According to r2SCAN+rVV10, the reaction Ga-O + HCl → Ga-Cl + H-O of one molecule with one Ga-O bond in vitreous Ga₂O₃ (at one 2.03 Å bond picked for a low transition state, with the attacked Ga bonded to 5 O, and the leaving O to 4 Ga at angles of 92°, 94° and 138° to the bond, in the product) (remark: a learned potential made the glass; other bonds change too; the molecule splits at another bond first) has an interatomic distance from the attacked Ga center to the leaving-group O of 2.93 Å, a separation between the Ga under attack and the incoming molecule's Cl of 2.40 Å, an internuclear distance r from the transferred H to the Cl of the attacking molecule of 2.93 Å and an internuclear distance r from the migrating H to the leaving-group O of 0.99 Å.